First-principles data

HSE predicts that CdPbGeO4 (Pmc21) (remark: without LO-TO splitting) has a highest phonon wavenumber at q = 0 (without LO–TO splitting) of 585 1/cm. HSE gives MgPt5P (P4/mmm) (remark: without LO-TO splitting) a highest phonon wavenumber at q = 0 (without LO–TO splitting) of 339 1/cm.